[GGA-PBE] HfZr5N6 (C2/m), (100) surface, 20.7 Å film: work function = 2.19 eV
[GGA-PBE] InGaAlN₃ (Cm, #8), cadmium dopant on an indium site (site 2 of 2), 1 of 6 replaced (remark: doubtful): total spin moment per cell = 0.930 μ_B
[GGA-PBEsol] TiHfCN (R3m, #160), (112̄0) face, 6.3 Å thick film: E_surf = 3.36 J m-2
[DFT-LDA] zincblende Si₀.₅Ge₀.₅: volume per atom = 20.9 Å³ per atom
[PBE+D3(BJ)] tetragonal silver thiogallate, (110) face, 10.0 Å thick film (remark: doubtful: it includes the strain energy of another functional's geometry): E_surf = 0.63 J m-2
[GGA-PBE] AgGaSbCl (R3m): volume per atom = 29.4 Å³ per atom
[revTPSS] Hf3Zr3C2N4 (Pm): DOS within ~0.4 eV of EF = 0.269 states/eV per atom
[SevenNet-0 (machine-learned potential)] TiSi₄C₅ (R3m, #160), nitrogen dopant on a carbon site (site 2 of 5), 1 of 20 replaced: substitutional energy = -1.55 eV
[r²SCAN] HfZrGe2O8 (I-4), Al substituting for Ge (site 2 of 2), 1 in 4 (remark: doubtful: it includes the strain energy of another functional's geometry): substitutional energy = -1.23 eV
[HSEsol] marcasite-type ruthenium diphosphide (Pnnm, #58), cobalt dopant on a ruthenium site, 1 of 8 replaced: calculated largest spacing between adjacent energy levels near the Fermi level = 0.973 eV, calculated energy gap between occupied and unoccupied states = 0.973 eV, total spin moment per cell = 1 μ_B, maximum local spin moment = 1.011 μ_B; vs experiment: undoped RuP2 (Pnnm): optical gap = 0.8 eV (single crystal, 298 K, contains 0.85 wt% Sn from flux, optical absorption edge)
[r²SCAN] titanium trialuminide (C2/m, #12), neutral titanium monovacancy, 24-atom supercell: average outward displacement of the defect's nearest neighbors = 0.000 angstrom, max. displacement of host atoms = 0.063 angstrom
[GGA-PBEsol] GeBi₂Te₄, neutral germanium on the bismuth site (site 1 of 2) in a sheet, 28-atom supercell (remark: doubtful): work function = 5.16 eV